[GGA-PBEsol] RbLiPdF6 [P312]: lowest optical phonon at the zone centre (negative if imaginary) = 62.40 cm⁻¹
[MACE-MPA-0 (machine-learned potential)] Ag2Ba4Pt [C2/m, #12]: lowest optical phonon at the zone centre (negative if imaginary) = 38.49 cm⁻¹
[EAM (force field)] AuTiZr2 [P4/mmm, #123]: lowest optical phonon at the zone centre (negative if imaginary) = 69.85 cm⁻¹
[GGA-PBEsol] AuCu2Sn3 [R-3, #148]: lowest optical phonon at the zone centre (negative if imaginary) = 58.56 cm⁻¹
[GGA-PBEsol] MoZr5 [P4/mmm, #123]: lowest optical phonon at the zone centre (negative if imaginary) = 43.25 cm⁻¹
[PET-OMat-S (machine-learned potential)] Al2BPAs2 [P3m1]: lowest optical phonon at the zone centre (negative if imaginary) = 64.44 cm⁻¹
[PET-OMat-S (machine-learned potential)] W3Te4 [R-3]: lowest optical phonon at the zone centre (negative if imaginary) = 60.64 cm⁻¹
[GGA-PBEsol] BaPtTi [P4/nmm, #129]: lowest optical phonon at the zone centre (negative if imaginary) = 59.52 cm⁻¹
[PET-OMAD-S (machine-learned potential)] AuCuSi2Sr [I-4m2, #119]: lowest optical phonon at the zone centre (negative if imaginary) = 69.84 cm⁻¹
[SevenNet-l3i5 (machine-learned potential)] AuInTe3Zr [P2_1/m, #11] (remark: doubtful: it relaxed to a cell whose proportions differ from the given one's by over 8%): lowest optical phonon at the zone centre (negative if imaginary) = 26.65 cm⁻¹
[MACE-MPA-0 (machine-learned potential)] Ag3SiTe4 [I-42m, #121]: lowest optical phonon at the zone centre (negative if imaginary) = 34.04 cm⁻¹
[SevenNet-l3i5 (machine-learned potential)] CaIn2Ir4Sn4 [I-42m]: lowest optical phonon at the zone centre (negative if imaginary) = 52.96 cm⁻¹
[GGA-PBEsol] Se4Ta3 [P6_3/m, #176]: lowest optical phonon at the zone centre (negative if imaginary) = 59.48 cm⁻¹
[GGA-PBEsol] HfPtCuIn [F-43m]: lowest optical phonon at the zone centre (negative if imaginary) = 96.49 cm⁻¹
[PET-OMat-S (machine-learned potential)] K3NbSe2Te2 [Fmm2, #42]: lowest optical phonon at the zone centre (negative if imaginary) = 41.22 cm⁻¹
[GGA-PBEsol] Ge3Se4Sn2Te [Cm, #8]: lowest optical phonon at the zone centre (negative if imaginary) = 46.13 cm⁻¹
[GGA-PBEsol] Mg5TiIr6 [Immm]: lowest optical phonon at the zone centre (negative if imaginary) = 63.77 cm⁻¹
[PET-OMat-S (machine-learned potential)] Fe2Pt3 [Fdd2, #43]: lowest optical phonon at the zone centre (negative if imaginary) = 31.29 cm⁻¹
[SevenNet-l3i5 (machine-learned potential)] Sc2Te4Y [C2/m, #12]: lowest optical phonon at the zone centre (negative if imaginary) = 54.56 cm⁻¹
[PET-OMat-S (machine-learned potential)] Cu2Ta [P6/mmm, #191]: lowest optical phonon at the zone centre (negative if imaginary) = 106.9 cm⁻¹
[GGA-PBEsol] Ag4Si [P-421c]: lowest optical phonon at the zone centre (negative if imaginary) = 45.59 cm⁻¹
[GGA-PBEsol] La3RhSe2 [I4/mmm, #139]: lowest optical phonon at the zone centre (negative if imaginary) = 53.02 cm⁻¹
[SevenNet-l3i5 (machine-learned potential)] Ge3LaPt [I4mm, #107]: lowest optical phonon at the zone centre (negative if imaginary) = 60.00 cm⁻¹
[PET-MAD-S 1.6 (machine-learned potential)] Ge3Si3Ta2W [C2, #5]: lowest optical phonon at the zone centre (negative if imaginary) = 125.9 cm⁻¹
[MACE-MPA-0 (machine-learned potential)] Cu2HgS4Si [I-42m, #121]: lowest optical phonon at the zone centre (negative if imaginary) = 40.81 cm⁻¹
[MACE-MPA-0 (machine-learned potential)] Fe2Ni2Pd [P4/mbm, #127]: lowest optical phonon at the zone centre (negative if imaginary) = 62.75 cm⁻¹
[PET-OMat-S (machine-learned potential)] Au3Cu2Zn3 [P-62m, #189]: lowest optical phonon at the zone centre (negative if imaginary) = 48.31 cm⁻¹
[GGA-PBEsol] AsCdGeP [Cc, #9]: lowest optical phonon at the zone centre (negative if imaginary) = 49.53 cm⁻¹
[r2SCAN meta-GGA] IrNi5 [Cm, #8]: lowest optical phonon at the zone centre (negative if imaginary) = 109.5 cm⁻¹
[SevenNet-0 (machine-learned potential)] CsAgBiCl6 [C2]: lowest optical phonon at the zone centre (negative if imaginary) = 27.78 cm⁻¹
[PET-OMat-S (machine-learned potential)] GaPdRuZr [I-4m2, #119]: lowest optical phonon at the zone centre (negative if imaginary) = 127.5 cm⁻¹
[GGA-PBEsol] Ga2Al2AsSb3 [Cm]: lowest optical phonon at the zone centre (negative if imaginary) = 44.01 cm⁻¹